SrSm2O4 in Fd-3m was studied in r²SCAN, where its a-axis lattice thermal conductivity at 600 K (r2SCAN, phonon BTE) equals 5.58 W/m·K, its component of the lattice thermal conductivity tensor along b at 600 K (DFT-r2SCAN, BTE) equals 5.58 W/m·K, its c-axis lattice thermal conductivity at 600 K from the Boltzmann transport equation with r2SCAN equals 5.58 W/m·K, its Λ50 at 600 K (phonon BTE, r2SCAN) equals 60.0 nm, its κL (avg., isotopically pure, 600 K, r2SCAN-BTE) equals 5.63 W/m·K and its fractional four-phonon contribution to the inverse lifetime of heat-carrying phonons at 600 K from Boltzmann transport theory at the r2SCAN level equals 8.2 %.
Al4SiO8 in C2/m, No. 12 was studied in r²SCAN, where its a-axis lattice thermal conductivity at 600 K (r2SCAN, phonon BTE) equals 7.74 W/m·K, its component of the lattice thermal conductivity tensor along b at 600 K (DFT-r2SCAN, BTE) equals 18.19 W/m·K, its c-axis lattice thermal conductivity at 600 K from the Boltzmann transport equation with r2SCAN equals 9.96 W/m·K, its Λ50 at 600 K (phonon BTE, r2SCAN) equals 16.3 nm, its κL (avg., isotopically pure, 600 K, r2SCAN-BTE) equals 12.27 W/m·K and its fractional four-phonon contribution to the inverse lifetime of heat-carrying phonons at 600 K from Boltzmann transport theory at the r2SCAN level equals 7.0 %.
Within r²SCAN, strontium scandate (SrSc2O4) in Cmcm, No. 63 is found to have an a-axis lattice thermal conductivity at 600 K (r2SCAN, phonon BTE) of 5.46 W/m·K, a component of the lattice thermal conductivity tensor along b at 600 K (DFT-r2SCAN, BTE) of 3.49 W/m·K, a c-axis lattice thermal conductivity at 600 K from the Boltzmann transport equation with r2SCAN of 3.94 W/m·K, a Λ50 at 600 K (phonon BTE, r2SCAN) of 11.9 nm, a κL (avg., isotopically pure, 600 K, r2SCAN-BTE) of 4.30 W/m·K and a fractional four-phonon contribution to the inverse lifetime of heat-carrying phonons at 600 K from Boltzmann transport theory at the r2SCAN level of 11.0 %.